Computed values

1. Ge2SrZn (#63): r2SCAN meta-GGA average volume per atom 22.1 A^3/atom
2. Y3ScZn2 (P4/mmm): r2SCAN meta-GGA average volume per atom 25.0 A^3/atom